Compound & Symmetry & Case & Theory & Remark & Result \\
\hline
In-Ga-Zn oxide (amorphous, 1:1:2 metal atomic ratio) & - & 90 O atoms, sample 8, generated by quenching, no defect introduced & r2SCAN & such values missed their lab check; a learned potential made the glass & mean absolute C_Q(¹⁷O) (all sites) 3.49 MHz; mean absolute ¹⁷O C_Q of the 39 OM3 sites (M = metal) 4.59 MHz; mean absolute ¹⁷O C_Q of the 51 OM4 sites (M = metal) 2.65 MHz \\
zinc-blende CdTe & F-43m & vacancy of Te, net spin 1 μB at charge +1 and 0 μB at charge 0 & HISS & one charge is never the lowest (negative U); one vibration describes it poorly; such values missed their lab check & Huang–Rhys factor on the q = +1 potential energy surface, starting from the q = 0 structure 150; ħω_eff, charge state q = +1, along the +1/0 configuration coordinate 5 meV; Huang–Rhys factor on the q = 0 potential energy surface, starting from the q = +1 structure 86; ħω_eff, charge state q = 0, along the +1/0 configuration coordinate 14 meV \\
elementary step SiH$_4$* → SiH$_3$* + H* on the Si termination of TaSi$_2$(10-12) at 6.5 nm⁻² I precoverage & - & supercell area of 1.53 nm² & harmonic transition-state theory on optB88-vdW//rev-vdW-DF2 & the same calculation in rev-vdW-DF2 missed its lab check on clean surfaces' barriers; the barrier may be far too high, as the path may not begin at the reactant's lowest pose; the surface itself rearranges; the layer rearranges into a higher form than its reference, and a lower one may exist; the search may have missed a lower arrangement of the layer; getting through the layer probably has a higher barrier & log10 of the reactive sticking probability at 300 °C, assuming no blocking by the layer -11.8 \\
a-SiO$_2$ with surface Si–CH$_3$ groups (4.1 nm⁻²) & - & one impact of a neutral 25 eV Ar atom, impact along the surface normal, aimed at 0.1 Å from the centre of the broadest gap between the top-lying atoms, b = 1.83 Å relative to O 1.7 Å below the top and b = 1.53 Å relative to O 2.5 Å below the top, slab at 0 K, depths from the host's highest atom, sign negative above it & r²SCAN molecular dynamics & one trajectory, not a mean; a learned potential made the glass & depth of the projectile at t = 38.8 fs 2.04 Å; depth of the projectile at t = 44.8 fs 2.41 Å; depth of the projectile at t = 127.3 fs 2.76 Å; depth of the projectile at t = 286.3 fs 2.56 Å; depth of the projectile at t = 467.8 fs 1.52 Å; depth of the projectile at t = 637.3 fs -2.50 Å \\
aqueous-phase [Zr(C$_6$H$_4$NO$_2$)(OH)(H$_2$O)$_5$]2+ & - & dodecahedral, singlet, ligand bound by 1 carboxyl O and 1 ring N; ligand, in any protonation state: picolinate & B3LYP-D4/C-PCM with 12 explicit outer waters & - & avg. d(Zr–O_carboxyl) 2.162 Å; d$_{av}$(Zr–N_ring) 2.425 Å; average Zr–OH bond length 2.004 Å; ⟨r(Zr–OH2)⟩ 2.283 Å; number of solute–H···OH₂ hydrogen bonds to the outer waters 9; total number of HBs accepted from the outer solvating waters 4 \\
Si at the Σ9 (221)[1-10] symmetric tilt grain boundary in bcc W & - & one solute atom per 0.90 nm² & r2SCAN & only its sign was checked against measurements & Rice-Wang change in work of separation per solute atom, solute left in its as-cleaved position (negative if embrittling) 0.39 eV; solute-induced change in work of separation, without solute migration to a more stable surface site 0.07 J m-2 \\
step HCl* → Cl* + H* on the Si-terminated IrSi(011) surface, axes b < a < c, with a F precoverage of 12.7 nm⁻² & - & supercell area of 1.57 nm² & optB88-vdW//rev-vdW-DF2 & the same calculation in rev-vdW-DF2 missed its lab check on clean surfaces' barriers; the layer has a lower arrangement that the search missed; the surface itself rearranges; counts from the reactant's rearranged layer; the search may have missed a lower arrangement of the layer; may include a further rebuilding of the surface; the layer is metastable; any barrier to entering the layer is left out; only an estimate, as no saddle converged & transition-state energy relative to the gas-phase reactant -0.01 eV \\
OH-passivated Si(111) with one OH per outermost Si atom & - & etch step (*Si)3Si(OH) + HF(g) + H2O(g) → (*Si)2SiF(OH) + *SiH + H2O(g) (HF breaking the Si-Si back bond, with H2O as the proton's relay), cell area 1.15 nm² & HSE06-D3(BJ)//r²SCAN+rVV10 & r2SCAN+rVV10 missed its lab check on barriers; a higher saddle may lie on the way & activation energy from the adsorbed state 2.18 eV; energy of the transition state with respect to the infinitely separated reactants 0.55 eV; backward barrier from the surface-bound products 1.66 eV \\